Compound & Symmetry & Case & Method & Remark & Electron capture cross-section σ$_n$ at room temperature via direct multiphonon emission, defect charge q = +1 before capture [cm²] \\
\hline
4H-SiC & No. 186 & Se at the C position, at a hexagonal (h) C lattice site, total spin moment 1 μB in the +1 charge state and 0 μB in the 0 charge state & HISS + one-dimensional multiphonon theory with HSE06 coupling & from an extrapolated curve; near or past the s-wave limit, so it only shows fast capture; such values missed their lab check badly, and real capture can be far faster & 2.8e-13 \\